{"formula": "monoclinic Sr₄CuAg₃Zn₂", "sg": "Cm", "xc": "r²SCAN+D3(BJ)", "computed VBM–CBM gap [eV]": 0.00}
{"formula": "monoclinic MoNiCu₅", "sg": "Cm", "xc": "HSE06", "computed VBM–CBM gap [eV]": 0.00}
{"formula": "orthorhombic NaAuSe", "sg": "Cmme", "xc": "HSE06", "computed VBM–CBM gap [eV]": 2.88}
{"formula": "Cd5Hg2S7", "sg": "R3m", "xc": "HSE06", "computed VBM–CBM gap [eV]": 1.38}
{"formula": "orthorhombic FeSnPb", "sg": "Ima2", "case": "antiferromagnetic order between adjacent (100) planes", "xc": "HISS", "computed VBM–CBM gap [eV]": 0.00}
{"formula": "tetragonal GdSBr", "sg": "P4/nmm", "xc": "B3PW91", "computed VBM–CBM gap [eV]": 1.89}
{"formula": "trigonal ScGaAl₂O₆", "sg": "P3̄m1", "case": "+3% [0001] uniaxial strain, lateral dimensions fixed", "xc": "PBEsol", "computed VBM–CBM gap [eV]": 3.20}
{"formula": "tetragonal Ca₄Rh₂Au₂CN", "sg": "I4/mmm", "xc": "PBEsol+DMFT", "computed VBM–CBM gap [eV]": 0.00}
{"formula": "rhombohedral Ga₂Se₂Te", "sg": "R3m", "case": "keeping the Sb₂Se₂Te lattice", "xc": "HSE06", "computed VBM–CBM gap [eV]": 0.00}
{"formula": "monoclinic CdHfNbC", "sg": "P2/m", "xc": "OFR2", "computed VBM–CBM gap [eV]": 0.00}
{"formula": "trigonal Bi₂CN₂O₂", "sg": "P3̄m1", "case": "+2.4% (101̄0) biaxial strain", "xc": "HSE06", "computed VBM–CBM gap [eV]": 2.85}
{"formula": "orthorhombic ErSeI", "sg": "Pmmn", "case": "+1% biaxial strain in (001), no Poisson relaxation", "xc": "HSE06+D3(BJ)", "remark": "not the ground state; doubtful", "computed VBM–CBM gap [eV]": 2.92}
{"formula": "rhombohedral CoNi₃GeSi₃", "sg": "R3", "case": "-3% (0001) biaxial strain", "xc": "PBEsol", "computed VBM–CBM gap [eV]": 0.00}
{"formula": "monoclinic TaW₂Ti₄Cr₂", "sg": "C2/m", "xc": "r2SCAN", "computed VBM–CBM gap [eV]": 0.00}
{"formula": "cubic K₂TaNbO₆", "sg": "Fm3̄m", "lab value": "KTa0.5Nb0.5O3 (alloy): band gap = 3.6 eV", "xc": "PBEsol", "computed VBM–CBM gap [eV]": 1.80}
{"formula": "Al6Si5", "sg": "R-3c", "case": "+1% uniaxial strain along [0001]", "xc": "TPSS", "computed VBM–CBM gap [eV]": 0.55}
{"formula": "trigonal Hf₃TiSe₇Te", "sg": "P3m1", "xc": "HSE06", "computed VBM–CBM gap [eV]": 0.00}
{"formula": "3R-tantalum carbosulfide", "xc": "HISS", "computed VBM–CBM gap [eV]": 0.00}
{"formula": "rhombohedral Rb₅CuAs₂", "sg": "R3̄m", "case": "keeping the Cs₅CuAs₂ lattice", "xc": "HSE12s", "computed VBM–CBM gap [eV]": 0.68}
{"formula": "CaPb3Ge2O8", "sg": "C2", "case": "-0.5% uniaxial strain along [010]", "xc": "HSE06", "computed VBM–CBM gap [eV]": 4.03}
{"formula": "tetragonal Cu₂CdO₄", "sg": "I4₁/a", "case": "-1.5% (001) biaxial strain", "xc": "PBEsol", "remark": "doubtful: two programs disagree under PBEsol", "computed VBM–CBM gap [eV]": 0.40}
{"formula": "monoclinic InGaAlSb₃", "sg": "Cm", "case": "+3% [001] uniaxial strain, lateral dimensions fixed", "xc": "TPSSh", "computed VBM–CBM gap [eV]": 0.67}
{"formula": "TiCo", "sg": "Pm-3m", "case": "-1% biaxial strain in the (110) plane", "lab value": "unstrained TiCo (Pm-3m): band gap = 0 eV (a metal, no gap)", "xc": "PBEsol+DMFT", "computed VBM–CBM gap [eV]": 0.00}
{"formula": "Hf3SSe3Te2", "sg": "Cm", "case": "-1.5% uniaxial strain along [010]", "xc": "HSE06", "remark": "doubtful", "computed VBM–CBM gap [eV]": 0.31}
{"formula": "Fr2TeCl6", "sg": "Fm-3m", "case": "+1.6% biaxial strain in the (110) plane", "xc": "HSE06", "computed VBM–CBM gap [eV]": 3.62}
{"formula": "trigonal CaSn₂S₃", "sg": "P3̄m1", "case": "at 1.5 GPa", "xc": "r²SCANh+SOC", "computed VBM–CBM gap [eV]": 0.92}
{"formula": "monoclinic Mg₄Se₂I₃Br", "sg": "Cm", "xc": "HSE06+D3(BJ)", "computed VBM–CBM gap [eV]": 3.40}
{"formula": "Ti3Sn", "sg": "Cmcm", "xc": "revTPSS", "computed VBM–CBM gap [eV]": 0.00}
{"formula": "Li2CaAg2Sb2", "sg": "R-3m", "case": "on the lattice of Li2CaAg2As2", "xc": "r2SCAN", "computed VBM–CBM gap [eV]": 0.00}
{"formula": "monoclinic Ca₂CoNi₃", "sg": "C2/m", "case": "+3.6% [010] uniaxial strain, lateral dimensions fixed", "xc": "HSE06", "computed VBM–CBM gap [eV]": 0.00}
{"formula": "orthorhombic Ga₆AlN₃As₄", "sg": "Imm2", "case": "sheared by +2.25% between the [010] and [001] axes", "xc": "HSE06", "computed VBM–CBM gap [eV]": 0.42}
{"formula": "monoclinic Na₂HgSiSSe₃", "sg": "Cm", "xc": "HSE06", "computed VBM–CBM gap [eV]": 1.61}